DFT results

* tetragonal Zr5MnFe4 [P4/mmm, No. 123]: r2SCAN meta-GGA total magnetic moment per atom 0.00 Bohr magnetons per atom